Computed values

Si(111)–SiO2 interface, Si atom (bonded to 3 O at 1.60 to 1.64 Å and 1 Si at 2.38 Å; 1.3 Å from the defect's centre; 2.2 Å into the amorphous SiO2 from the interface) at an O vacancy (charge 0; 2.2 Å into the amorphous SiO2 from the interface) in a stack by r2SCAN ΔSCF on HSE06 geometries (remark: atoms' shifts narrowly missed their lab check; one small model of the interface; the frozen core made Si's shifts 12% too large in test molecules) -> Si 2p BE shift vs. the same atom without the defect -0.70 eV